Calculated properties

## α-cadmium(II) sulfate, Ag substituting for Cd (AgCd), 1 of 4 replaced
GGA-PBE results
calculated max. energy gap near E_F: 2.479 eV
calculated energy gap between occupied and unoccupied states: 0.000 eV

## TaHfO4(11-20) (space group R-3m), 7.1 Å thick layer
PW91 results
work function: 2.93 eV

## Ti6V3WSi6 (space group P312)
r²SCAN results
alloy formation enthalpy from the P63/mcm parent compounds Ti3V2Si3 and Ti3W2Si3: -9.837 meV per atom

## Al2PAs (space group R3m), Ge substituting for As (GeAs), 1 of 7 replaced
GGA-PBEsol results
remark: doubtful: it includes the strain energy of another functional's geometry
ΔE_sub: 1.96 eV

## HgCd3Te4(010) (space group Cm), 4.6 Å thick layer
GGA-PBEsol results
surface energy σ: 0.20 J/m²

## NbZrCN(110) (space group P4/mmm), 4.6 Å thick layer
GGA-PBE results
average DOS within approximately ±0.2 eV of the Fermi level: 0.431 states/eV per atom

## NiIrGeSi(110) (space group Pmm2), 4.5 Å thick layer
DFT-LDA results
calculated band gap: 0.00 eV

## NiIrSi2(010) (space group Pmc2_1), 6.0 Å thick layer
GGA-PBE results
average DOS within approximately ±0.2 eV of the Fermi level: 0.625 states/eV per atom

## lanthanum carbide, (110) film, ~14 Å thick, outermost La replaced by Y
r²SCAN results
work function: 2.72 eV

## alpha-LiSiNO(100), 5.2 Å thick layer
CHGNet 0.3.0 (machine-learned potential) results
surface energy σ: 1.13 J/m²

## Ni6CoMn (space group P4/mmm), neutral Ni monovacancy (VNi) (next to 4 Co and 8 Ni), 32 atoms per supercell
GGA-PBEsol results
mean outward relaxation of the nearest neighbours around the defect: -0.034 Å
max. displacement of host atoms: 0.037 Å

## spinel MgRh2O4 (space group Fd-3m)
DFT-LDA results
ΔE_f: -1.56 eV/atom

## W3NbTe4Se4, sheet
DFT-LDA results
remark: doubtful: it includes the strain energy of another functional's geometry
ΔE_f: -0.34 eV/atom

## C54 titanium disilicide
GGA-PBE results
average DOS within approximately ±0.4 eV of the Fermi level: 0.357 states/eV per atom

## LiH2N (space group C2), neutral H vacancy (site 2 of 2), 32-atom cell
GGA-PBEsol results
total magnetization of the cell: 1 μB

## rutile vanadium(IV) oxide(001) (space group P4_2/mnm), 5.6 Å thick layer
GGA-PBEsol results
average nearest-neighbour interatomic distance: 1.775 Å
extent of the slab's atomic coordinates along the surface normal: 4.412 Å
min. internuclear distance: 1.742 Å

## ScBC (space group P6_3/mmc), neutral B monovacancy (VB), vs. pure elements, 24 atoms/cell
r²SCAN results
formation enthalpy: 2.27 eV

## MoSSe (space group Cm), sheet, 3L
r2SCAN+D3(BJ) results
cleaving energy: 0.45 J/m²

## AgSb (space group P4/mmm)
DFT-LDA results
atomic volume: 21.0 Å^3/atom

## NiPdGeSi (space group Pm), neutral Ge-on-Pd antisite (GePd) (site 1 of 2), vs. pure elements, 32 atoms/cell
RPBE results
remark: doubtful: it includes the strain energy of another functional's geometry
formation enthalpy: 2.95 eV

## Ti2VC3 (space group Immm)
r²SCAN results
remark: doubtful: it includes the strain energy of another functional's geometry
ΔE_f: -0.89 eV/atom

## MgZnO2 (space group P3m1)
GGA-PBEsol results
cell parameter a: 3.265 Å
unit-cell parameter c: 15.41 Å

## Ga2InP3(010) (space group Imm2), 11.8 Å thick layer
GGA-PBEsol results
surface energy σ: 0.83 J/m²

## CdK2SiSe4(100) (space group I-4), 7.5 Å thick layer
DFT-LDA results
conduction band minimum below the vacuum level: 3.87 eV

## Ga3InO6 (space group Cm), Pb substituting for Ga (PbGa) (site 2 of 3), 16.7% Pb substitution
GGA-PBE results
cell parameter a: 12.86 Å
lattice parameter b: 3.240 Å
unit-cell parameter c: 6.337 Å
average of the 4 shortest interatomic distances from the doping site: 2.188 Å
atomic volume change ΔΩ/Ω_0: 6.999 %

## Ga2Te2ClI (space group P2/m), sheet, 1 ML
HSE06@PBE results
calculated band gap: 2.51 eV

## AlGa3N4(11-20) (space group P3m1), 4.8 Å thick layer
GGA-PBE results
average nearest-neighbour interatomic distance: 1.871 Å
extent of the slab's atomic coordinates along the surface normal: 3.298 Å
min. internuclear distance: 1.802 Å

## vanadium mononitride (space group P6_3/mmc), S substituting for N (S_N), 25% S substitution
rSCAN results
average DOS within approximately ±0.4 eV of the Fermi level: 0.628 states/eV per atom

## La2TaNbO8 (space group P2)
MACE-MPA-0 (machine-learned potential) results
K_0: 131 GPa

## PdTiGe(10-10) (space group P-62m), 18.9 Å thick layer
GGA-PBE results
work function: 4.29 eV

## ZnN2H4Se (space group P2_1), Cu substituting for Zn (CuZn), 1 of 4 replaced
GGA-PBEsol results
cell parameter a: 3.744 Å
lattice parameter b: 6.396 Å
unit-cell parameter c: 7.321 Å
average distance from the dopant site to its nearest neighbor: 2.046 Å
atomic volume change ΔΩ/Ω_0: -1.494 %

## Zn2CdO3 (space group P6_3mc)
GGA-PBEsol results
cell parameter a: 3.324 Å
unit-cell parameter c: 16.55 Å